Computed values

the Σ27 (115)[1-10] symmetric tilt grain boundary in diamond-cubic C | r²SCAN (remark: a lower structure may exist) | minimum C-C distance 1.50 Å